Ge [Fd-3m] (in shear on (111) along [1-10], other stresses relaxed) was studied in r2SCAN, where its bond length d of the most stretched Ge–Ge pair at a shear strain of 0% equals 2.460 Å, its bond length d of the most stretched Ge–Ge pair at a shear strain of 1.4% equals 2.460 Å, its bond length d of the most stretched Ge–Ge pair at a shear strain of 3.5% equals 2.462 Å, its bond length d of the most stretched Ge–Ge pair at a shear strain of 7% equals 2.466 Å, its bond length d of the most stretched Ge–Ge pair at a shear strain of 10.5% equals 2.474 Å and its bond length d of the most stretched Ge–Ge pair at a shear strain of 14% equals 2.484 Å.